1. C dangling bond with three Si neighbors and an added H atom near the polar 4H-SiC/SiO2 interface in model 4, 0.9 Å into the 4H-SiC from interface 2, the C face, (000-1), of 4H-SiC against SiO2: HISS (remark: one site in one model; a lower structure may be missing; the same calculation in HSE06 missed its lab check) ΔE_rxn of passivation by atom exchange with molecular H2 (< 0 if exothermic, mid-gap Fermi level in 4H-SiC) -2.14 eV
2. P_Si + H near the SiO2/Si(001) interface (model 3), 3.4 Å into the Si from interface 1: r²SCAN (remark: one site in one model; not checked against measurements) defect passivation energy with chemical potentials set by H2 molecules (Fermi energy at Si midgap, negative if exothermic) 0.54 eV
3. interfacial N dangling bond backed by two Si and one Ga, with H added, in Si3N4 on the polar faces of Al0.25Ga0.75N, 1.4 Å into the amorphous Si3N4 from interface 1, the metal face, (0001), of Al0.25Ga0.75N against Si3N4: HISS (remark: one site in one model; a lower structure may be missing; not checked against measurements) final-minus-initial energy of the passivation reaction, exchanging atoms with molecular H2, at EF = Ev + Eg/2 of Al0.25Ga0.75N -1.49 eV
4. V_Al with 3 added H near the a-Al2O3/a-InGaZnO4 interface, 1.8 Å into the amorphous Al2O3 from interface 1: HSE06 (remark: one site in one model; includes a wider rearrangement of the stack; not checked against measurements) DFT reaction energy of passivation against H2 molecules, EF at mid-gap in amorphous InGaZnO4 (negative values exothermic) -8.01 eV
5. Si-site C complexed with H in the vicinity of the Si(001)–Si4O5N2 interface, 3.5 Å into the Si from interface 1: r²SCAN (remark: one site in one model; not checked against measurements) defect passivation energy with chemical potentials set by H2 molecules (Fermi energy at Si midgap, negative if exothermic) 0.03 eV